DFT results

When the Cl-N pair (Cl_C–N_C) in 4H-silicon carbide [No. 186] (4H polytype, charge -1, spin 1/2, on the hexagonal site of C and the hexagonal site of C, about C1 symmetry, nucleus: Si with 4 C at 1.88 to 1.89 Å, 2.68 Å from the atom with the most spin) is calculated with r2SCAN on HSE06 geometries (remark: rough, as it's sensitive to the k-mesh; the isotropic part lacks core polarization), the isotropic ²⁹Si hyperfine coupling a is -27.7 MHz and the axial ²⁹Si hyperfine coupling b (A∥ = a + 2b) is -1.25 MHz.
We ran DD-PBE0 on HSE06 geometries on Sn incorporated on the Hf sublattice (Sn_Hf) in hafnon (hafnium silicate) (charge -1, spin 1/2, about D2d symmetry, nucleus: Si with 4 O at 1.61 to 1.63 Å, 3.65 Å from the atom with the most spin, mean of 4 alike) (remark: this charge is never the stable one; the isotropic part lacks core polarization) and found that its isotropic ²⁹Si hyperfine coupling a is -16.0 MHz and its axial ²⁹Si hyperfine coupling b (A∥ = a + 2b) is -1.42 MHz.
When C on N's site next to O on N's site in Si2N2O [Cmc21] (charge +1, spin 1/2, about C1 symmetry, nucleus: Si with 2 O at 1.59 to 1.78 Å, 1 N at 1.69 Å and 1 C at 1.79 Å, 1.79 Å from the atom with the most spin) is calculated with DD-PBE0 on HSE06 geometries (remark: the isotropic part lacks core polarization), the isotropic ²⁹Si hyperfine coupling a is 46.7 MHz and the axial ²⁹Si hyperfine coupling b (A∥ = a + 2b) is -1.45 MHz.
When Ga on Si's site next to Te on Si's site in diamond cubic Si [Fd-3m] (charge 0, spin 1/2, about C3v symmetry, nucleus: Si with 4 Si at 2.36 Å, 4.48 Å from the atom with the most spin, mean of 3 alike, the lower in isotropic coupling's size of 2 such) is calculated with HSE06 hybrid DFT (remark: the cell is far too small for this state; sensitive to the k-mesh; the isotropic part lacks core polarization), the isotropic ²⁹Si hyperfine coupling a is -13.2 MHz and the axial ²⁹Si hyperfine coupling b (A∥ = a + 2b) is -0.14 MHz.
When a Rh interstitial defect (Rhᵢ) in beta-silicon nitride [No. 176] (charge +1, spin 1, about S6 symmetry, nucleus: Si with 4 N at 1.72 to 1.76 Å, 3.47 Å from the atom with the most spin, mean of 6 alike) is calculated with PBEsol on HSE06 geometries (remark: the isotropic part lacks core polarization), the isotropic ²⁹Si hyperfine coupling a is 1.59 MHz and the axial ²⁹Si hyperfine coupling b (A∥ = a + 2b) is -0.29 MHz.
We ran r2SCAN on HSE06 geometries on a W interstitial defect (Wᵢ) in zinc-blende SiGe (an ordered alloy, charge +1, spin 1/2, about C3v symmetry, nucleus: Si with 4 Ge at 2.40 to 2.51 Å and 1 W at 2.44 Å, 2.44 Å from the atom with the most spin, mean of 3 alike) (remark: sensitive to the k-mesh; the isotropic part lacks core polarization) and found that its isotropic ²⁹Si hyperfine coupling a is 2.59 MHz and its axial ²⁹Si hyperfine coupling b (A∥ = a + 2b) is -0.94 MHz.
We ran r2SCAN on HSE06 geometries on the B-Zr pair (B_Si–Zr_Si) in α-quartz silica [No. 154] (charge 0, spin 1/2, about C1 symmetry, nucleus: Si with 4 O at 1.60 to 1.61 Å, 4.3 Å from the atom with the most spin) (remark: the isotropic part lacks core polarization) and found that its isotropic ²⁹Si hyperfine coupling a is -1.45 MHz and its axial ²⁹Si hyperfine coupling b (A∥ = a + 2b) is -0.23 MHz.